Computed values

When polar orthorhombic (Pca21) Hf0.5Zr0.5O2 with Gd on 6.25% of the cation sites, Sc on 6.25% of the cation sites and compensating vacancies on 3.12% of the O sites (stress-free, one quasi-random Hf14Zr14Gd2Sc2O62 cell, uniform polarization reversal with oxygen crossing the cation planes, through Pbcm) is calculated with r2SCAN meta-GGA (remark: not checked against measurements; the polar phase is strongly distorted), the activation barrier for ferroelectric switching is 164.3 meV per formula unit, the energy of the switched state relative to the initial state, with the dopant sites unchanged is 32.7 meV per formula unit and the spontaneous polarization P_s (half the switched charge along c) is 73.1 μC/cm².
We ran GGA-PBEsol on the polar o-phase of ZrO₂ (Pca2_1) with Si substituting 3.12% of the cations and 1.56% of the O sites left vacant without charge compensation (stress-free, one quasi-random Zr31SiO63 cell, uniform polarization reversal through the tetragonal structure) (remark: not checked against measurements) and found that its activation barrier for ferroelectric switching is 27.8 meV per formula unit, its energy of the switched state relative to the initial state, with the dopant sites unchanged is 13.2 meV per formula unit and its spontaneous polarization P_s (half the switched charge along c) is 50.7 μC/cm².
When wurtzite Al₀.₇₅Sc₀.₂₅N doped with 2.08% Y on the cation sites (stress-free, one quasi-random Al35Sc12YN48 cell, uniform polarization reversal through the layered hexagonal structure) is calculated with HSE06 on r²SCAN+rVV10 geometries (remark: not checked against measurements), the activation barrier for ferroelectric switching is 120.2 meV per formula unit.
When polar o-HfO₂ with 12.5% of the cations replaced by Er and 3.12% of the O sites left vacant as compensation (stress-free, one quasi-random Hf28Er4O62 cell, uniform polarization reversal through the tetragonal structure) is calculated with r2SCAN meta-GGA (remark: not checked against measurements), the activation barrier for ferroelectric switching is 42.1 meV per formula unit, the energy of the switched state relative to the initial state, with the dopant sites unchanged is 34.9 meV per formula unit and the spontaneous polarization P_s (half the switched charge along c) is 37.3 μC/cm².
We ran r²SCAN+rVV10 on polar orthorhombic (Pca21) HfO2 with Lu on 6.25% of the cation sites and Ta on 6.25% of the cation sites (stress-free, one quasi-random Hf28Lu2Ta2O64 cell, uniform polarization reversal through the tetragonal structure) (remark: not checked against measurements) and found that its activation barrier for ferroelectric switching is 81.6 meV per formula unit, its energy of the switched state relative to the initial state, with the dopant sites unchanged is -2.7 meV per formula unit and its spontaneous polarization P_s (half the switched charge along c) is 54.0 μC/cm².
When ZrO₂:Ce (Pca2₁, Ce on 6.25% of cation sites) ((111) film at 0% biaxial strain, one quasi-random Zr30Ce2O64 cell, uniform polarization reversal through the tetragonal structure) is calculated with HSE06 on r²SCAN+rVV10 geometries (remark: not checked against measurements), the activation barrier for ferroelectric switching is 32.5 meV per formula unit.
We ran r²SCAN+rVV10 on O-deficient orthorhombic Pca2_1 Hf₀.₂₅Zr₀.₇₅O₂ with uncompensated vacancies on 4.69% of the O sites (stress-free, one quasi-random Zr24Hf8O61 cell, lowest unconstrained path found for polarization reversal in 32 formula units) (remark: not checked against measurements; the saddle didn't fully converge; the saddle is unconfirmed; a path that begins at a vacancy wasn't tried) and found that its activation barrier for ferroelectric switching is 47.2 meV per formula unit.
We ran DFT-LDA on the polar Pca2₁ phase of Hf₀.₅Zr₀.₅O₂ with 6.25 cat.% Ga and F on 3.12% of anion sites (stress-free, one quasi-random Hf15Zr15Ga2O62F2 cell, uniform polarization reversal through the tetragonal structure) (remark: not checked against measurements; the tetragonal structure is distorted) and found that its activation barrier for ferroelectric switching is 49.7 meV per formula unit, its energy of the switched state relative to the initial state, with the dopant sites unchanged is 24.8 meV per formula unit and its spontaneous polarization P_s (half the switched charge along c) is 49.6 μC/cm².